Computed values

Within hybrid DFT (HSE06), tetragonal CuTaTi (#129) (at 9 GPa) is found to have a calculated E<sub>g</sub> of 0.00 eV.